Calculated properties

We ran DFT (r2SCAN) on rhombohedral Ga5PAs4 [R3m, #160] ((0001) plane strained biaxially by +1.5%) and found that its perpendicular strain ε_⊥ along the (0001) normal is -0.626 %. We ran DFT (PBEsol) on monoclinic NbTaO5 [P2/m, #10] ((001) biaxial strain, ε_∥ = +2.4%, ε_⊥ = 0) (remark: doubtful) and found that its hole effective mass (harmonic mean over directions) is 5.456 m_0. When Au3InBi [P2/m] is calculated with PBE+D3, the calculated E_g is 0.00 eV. We ran PBE+D3 on cubic Bi2Cs [Fd-3m, #227] (remark: doubtful) and found that its N(E) within ~0.2 eV of E_F is 0.726 states/eV per atom. We ran DFT (PBE) on rhombohedral ZnLi [R-3m, #166] (external pressure of 6 GPa) and found that its N(E) within ~0.2 eV of E_F is 0.308 states/eV per atom and its Fermi-surface average of v_F is 9.962 10⁵ m/s. We ran MACE-MPA-0 (machine-learned potential) on orthorhombic V3C2 [Pnma, #62] and found that its shear modulus (VRH average) is 129.0 GPa, its Hill-averaged Young's modulus is 341.1 GPa, its Poisson's ratio (Hill) is 0.322, its longitudinal sound velocity v_l (polycrystalline) is 9.036 km/s, its shear sound speed (polycrystalline) is 4.627 km/s and its Debye temperature (elastic) is 722.3 K. We ran DFT (PBE) on tetragonal Sn2TaBa3O9 [P4/mmm, #123] and found that its formation energy per atom is -2.43 eV/atom. When RbLaMn4As4 [C2/m] (+2.25% shear strain between [010] and [001]) is calculated with DFT (PBE) (remark: doubtful), the N(E) within ~0.2 eV of E_F is 0.227 states/eV per atom. We ran DFT (PBEsol) on orthorhombic Co4Fe9Mn3 [Pmmm, #47] (+0.75% [001] uniaxial strain) and found that its net magnetic moment μ is 2.06 μ_B/atom. We ran PBE+D3(BJ) on In2SeS [P-6m2] (+1.6% biaxial strain in the (0001) plane, other dimensions held) and found that its hole effective mass (harmonic mean over directions) is 0.124 m_0, its elastic strain energy is 3.110 meV per atom and its average in-plane normal stress (+ tensile, − compressive) is 1.381 GPa. When tetragonal BiGaFe2Pr [I4mm, #107] (in the PrFe2GaSb lattice) is calculated with DFT (LDA) (remark: doubtful), the N(E) within ~0.2 eV of E_F is 1.032 states/eV per atom. We ran DFT (r2SCAN) on orthorhombic WHfO4 [Cmmm, #65] ((001) plane strained biaxially by -1%) and found that its unit cell dimension a is 6.699 Å, its lattice parameter b is 6.858 Å, its c lattice constant is 3.096 Å, its calculated density is 9.955 g cm⁻³, its mean nearest-neighbour distance is 2.021 Å and its smallest first-neighbour distance of tungsten is 1.986 Å. When Ga3SbBi2 [P3m1] is calculated with PET-OMAD-S (machine-learned potential), the shear modulus (VRH average) is 19.20 GPa, the Hill-averaged Young's modulus is 50.09 GPa, the C11 is 72.16 GPa, the C12 is 30.10 GPa, the C13 is 25.08 GPa and the C33 is 79.17 GPa. When In5P3As2 [R3m] is calculated with AM05, the volume per atom is 26.6 Å^3/atom. When rhombohedral SnV2CdO6 [R3, #146] is calculated with PBEsol+U, the net magnetic moment μ is 0.20 μ_B/atom. When orthorhombic Zr2SrBaO6 [Imm2, #44] is calculated with DFT (r2SCAN), the unit cell dimension a is 5.893 Å, the lattice parameter b is 8.291 Å, the c lattice constant is 5.906 Å, the calculated density is 5.794 g cm⁻³, the mean nearest-neighbour distance is 2.205 Å and the smallest first-neighbour distance of strontium is 2.592 Å. When a 2D slab of Pt3SSe5 is calculated with GFN1-xTB (tight binding), the calculated E_g is 1.06 eV. When CaCdHg6S8 [P-42m] (at 2 GPa) is calculated with DFT (PBEsol), the CBM effective mass is 0.06 m_0. When orthorhombic hafnium zirconate (HfZrO4) [Pmmn, #59] (-1.6% [100] uniaxial strain) is calculated with SevenNet-l3i5 (machine-learned potential), the volume per atom is 11.5 Å^3/atom. We ran DFT (r2SCAN) on monoclinic TiZr2Pb3O9 [Pm, #6] (remark: doubtful) and found that its CBM effective mass is 0.60 m_0. We ran DFT (PBE) on trigonal SnSi3Ge4 [P3m1, #156] ((0001) plane strained biaxially by +2.4%) and found that its volume per atom is 24.9 Å^3/atom. We ran DFT (r2SCAN) on monoclinic ZnFePBr [Pm, #6] and found that its net magnetic moment μ is 0.00 μ_B/atom. When Fe3CoPt3Ni5 [Pmm2] is calculated with DFT (r2SCAN), the N(E) within ~0.4 eV of E_F is 0.556 states/eV per atom, the DOS spin polarization near E_F is -48.32 % and the largest local magnetic moment (spin contribution) is 3.323 μ_B. We ran SCAN on orthorhombic MoTi3Si8 [C222, #21] and found that its N(E) within ~0.4 eV of E_F is 0.321 states/eV per atom.